First-principles data

formula; space group; theory; result
Na3Ca3AlAs4; P6_3mc, hexagonal; r2SCAN+rVV10; "rate of change of the band gap with pressure -16.6 meV/GPa; theoretical hydrostatic deformation potential of the gap (dE_g/dlnV) 0.69 eV; theoretical volume deformation potential of the minimum direct band gap 0.69 eV; bulk modulus of elasticity 41.7 GPa"
BaNi2S4; P2_1/m, monoclinic; r²SCAN; "rate of change of the band gap with pressure 5.9 meV/GPa; theoretical hydrostatic deformation potential of the gap (dE_g/dlnV) -0.31 eV; theoretical volume deformation potential of the minimum direct band gap -0.58 eV; bulk modulus of elasticity 52.7 GPa"
K2ZnSiO4; Pca2_1, orthorhombic; r²SCAN; "rate of change of the band gap with pressure 65.0 meV/GPa; theoretical hydrostatic deformation potential of the gap (dE_g/dlnV) -4.49 eV; theoretical volume deformation potential of the minimum direct band gap -5.11 eV; bulk modulus of elasticity 69.0 GPa"
chalcopyrite-type LiPN2; -; r²SCAN; "rate of change of the band gap with pressure -8.3 meV/GPa; theoretical hydrostatic deformation potential of the gap (dE_g/dlnV) 1.21 eV; theoretical volume deformation potential of the minimum direct band gap 2.50 eV; bulk modulus of elasticity 145 GPa"
LaVN3; P1, triclinic; r²SCAN; "rate of change of the band gap with pressure 1.3 meV/GPa; theoretical hydrostatic deformation potential of the gap (dE_g/dlnV) -0.14 eV; theoretical volume deformation potential of the minimum direct band gap -0.62 eV; bulk modulus of elasticity 107 GPa"
K2Hg(BrO3)2(NO3)2; Pnnm; r²SCAN; "rate of change of the band gap with pressure 99.6 meV/GPa; theoretical hydrostatic deformation potential of the gap (dE_g/dlnV) -2.56 eV; theoretical volume deformation potential of the minimum direct band gap -2.36 eV; bulk modulus of elasticity 25.7 GPa"
C11H9N5S; P-1, triclinic; r2SCAN+rVV10; "rate of change of the band gap with pressure -127 meV/GPa; theoretical hydrostatic deformation potential of the gap (dE_g/dlnV) 1.33 eV; theoretical volume deformation potential of the minimum direct band gap 0.98 eV; bulk modulus of elasticity 10.4 GPa"
Eu6Mg7H26; C2/m, monoclinic; r²SCAN; "rate of change of the band gap with pressure 0.9 meV/GPa; theoretical hydrostatic deformation potential of the gap (dE_g/dlnV) -0.04 eV; theoretical volume deformation potential of the minimum direct band gap -0.04 eV; fractional change in magnetic moment per fractional change in volume 0.01; bulk modulus of elasticity 42.7 GPa"
Zr2Ni2InSb; I-42d; r²SCAN; "rate of change of the band gap with pressure 5.7 meV/GPa; theoretical hydrostatic deformation potential of the gap (dE_g/dlnV) -0.74 eV; theoretical volume deformation potential of the minimum direct band gap -0.74 eV; bulk modulus of elasticity 129 GPa"
Ba8AgAs5; I-4, tetragonal; r2SCAN+rVV10; "rate of change of the band gap with pressure -29.7 meV/GPa; theoretical hydrostatic deformation potential of the gap (dE_g/dlnV) 0.93 eV; theoretical volume deformation potential of the minimum direct band gap 0.84 eV; bulk modulus of elasticity 31.4 GPa"
Hf2TiPt4Sb4; I-42m, tetragonal; r²SCAN; "rate of change of the band gap with pressure 16.9 meV/GPa; theoretical hydrostatic deformation potential of the gap (dE_g/dlnV) -2.18 eV; theoretical volume deformation potential of the minimum direct band gap -1.24 eV; bulk modulus of elasticity 129 GPa"
C6H9KO8; P2_1, monoclinic; r2SCAN+rVV10; "rate of change of the band gap with pressure -32.8 meV/GPa; theoretical hydrostatic deformation potential of the gap (dE_g/dlnV) 1.00 eV; theoretical volume deformation potential of the minimum direct band gap 0.73 eV; bulk modulus of elasticity 30.5 GPa"
Ba8AuP5; I-4, tetragonal; r2SCAN+rVV10; "rate of change of the band gap with pressure -23.4 meV/GPa; theoretical hydrostatic deformation potential of the gap (dE_g/dlnV) 0.82 eV; theoretical volume deformation potential of the minimum direct band gap 0.53 eV; bulk modulus of elasticity 34.9 GPa"
K2CoS2; Ibam, orthorhombic; r2SCAN+rVV10; "rate of change of the band gap with pressure -20.8 meV/GPa; theoretical hydrostatic deformation potential of the gap (dE_g/dlnV) 0.66 eV; theoretical volume deformation potential of the minimum direct band gap 0.66 eV; fractional change in magnetic moment per fractional change in volume 0.21; bulk modulus of elasticity 31.6 GPa"
WMo2Te4Se2; P3m1; r2SCAN+rVV10; "rate of change of the band gap with pressure 55.8 meV/GPa; theoretical hydrostatic deformation potential of the gap (dE_g/dlnV) -1.75 eV; theoretical volume deformation potential of the minimum direct band gap -1.75 eV; bulk modulus of elasticity 31.4 GPa"
Ba7Ir(BO3)6; R-3, rhombohedral; r²SCAN; "rate of change of the band gap with pressure -3.2 meV/GPa; theoretical hydrostatic deformation potential of the gap (dE_g/dlnV) 0.22 eV; theoretical volume deformation potential of the minimum direct band gap 0.12 eV; bulk modulus of elasticity 69.8 GPa"
Sn4GeS6; Cc, monoclinic; r2SCAN+rVV10; "rate of change of the band gap with pressure -83.7 meV/GPa; theoretical hydrostatic deformation potential of the gap (dE_g/dlnV) 1.87 eV; theoretical volume deformation potential of the minimum direct band gap 1.54 eV; bulk modulus of elasticity 22.3 GPa"
Hg2GeSiP4; I-4, tetragonal; r²SCAN; "rate of change of the band gap with pressure 87.5 meV/GPa; theoretical hydrostatic deformation potential of the gap (dE_g/dlnV) -6.98 eV; theoretical volume deformation potential of the minimum direct band gap -7.13 eV; bulk modulus of elasticity 79.7 GPa"
LaIn(AsO4)2; I-4, tetragonal; r²SCAN; "rate of change of the band gap with pressure 51.2 meV/GPa; theoretical hydrostatic deformation potential of the gap (dE_g/dlnV) -7.26 eV; theoretical volume deformation potential of the minimum direct band gap -7.26 eV; bulk modulus of elasticity 142 GPa"
Zn2V3O8; P1, triclinic; r2SCAN+U; "rate of change of the band gap with pressure -17.4 meV/GPa; theoretical hydrostatic deformation potential of the gap (dE_g/dlnV) 2.58 eV; theoretical volume deformation potential of the minimum direct band gap 2.40 eV; fractional change in magnetic moment per fractional change in volume 0.47; bulk modulus of elasticity 148 GPa"
Mg4Te3Se; R3m; r2SCAN+rVV10; "rate of change of the band gap with pressure 69.5 meV/GPa; theoretical hydrostatic deformation potential of the gap (dE_g/dlnV) -2.84 eV; theoretical volume deformation potential of the minimum direct band gap -2.84 eV; bulk modulus of elasticity 40.8 GPa"
SbSe2; C2/m, monoclinic; r2SCAN+rVV10; "rate of change of the band gap with pressure -77.0 meV/GPa; theoretical hydrostatic deformation potential of the gap (dE_g/dlnV) 1.74 eV; theoretical volume deformation potential of the minimum direct band gap 2.23 eV; bulk modulus of elasticity 22.7 GPa"
Cu2AlCrO4; P-3m1, trigonal; r2SCAN+U; "rate of change of the band gap with pressure 11.5 meV/GPa; theoretical hydrostatic deformation potential of the gap (dE_g/dlnV) -1.92 eV; theoretical volume deformation potential of the minimum direct band gap -1.93 eV; fractional change in magnetic moment per fractional change in volume 0.26; bulk modulus of elasticity 167 GPa"
C23H29O4P; P1, triclinic; r2SCAN+rVV10; "rate of change of the band gap with pressure -105 meV/GPa; theoretical hydrostatic deformation potential of the gap (dE_g/dlnV) 1.08 eV; theoretical volume deformation potential of the minimum direct band gap 1.01 eV; bulk modulus of elasticity 10.3 GPa"